* (C2H6)(CH4)(HCl)2(PBrF2) (P1), (1 0 -1) face: r²SCAN+rVV10 (remark: perhaps lowered by a distortion) γ_surf 0.08 J/m^2
* CaCoN (P42/mmc): DFT-r2SCAN density 4.21 g cm⁻³, signed distance to the hull of all other phases (positive above) -23 meV atom⁻¹, E_coh 4.57 eV per atom
* InSnSbS5 (Pnma), spin polarization neglected: r²SCAN+rVV10 density 4.32 g cm⁻³, E_coh 3.53 eV per atom
* Mg2HgTe3 (Cc): r²SCAN+rVV10 formation enthalpy -0.73 eV per atom
* InAlP2 (P-4m2): r²SCAN+rVV10 density 3.71 g cm⁻³, signed distance to the hull of all other phases (positive above) 16 meV atom⁻¹, E_coh 3.90 eV per atom
* TmCuZnS3 (P-1): Boltzmann equation in r²SCAN+rVV10 relative coherence contribution to the lattice thermal conductivity at 300 K (BTE, r2SCAN) 12.26 %, κ_L,max/κ_L,min at 300 K (r2SCAN, BTE) 1.24, lattice contribution to the thermal conductivity along the least conducting axis at 300 K, calculated by solving the BTE with the r²SCAN functional 1.33 W m-1 K-1, mean relative phonon linewidth at 300 K (BTE, r2SCAN) 4.71 %, isotropically averaged lattice contribution to the thermal conductivity at 300 K (vdW-corrected r2SCAN) 1.5 W m-1 K-1
* SrGaC3 (P6/mmm): DFT-r2SCAN magnetic moment 0.00 μ_B/atom
* Np2Cr2C3 (C2/m): DFT-r2SCAN formation enthalpy -0.23 eV per atom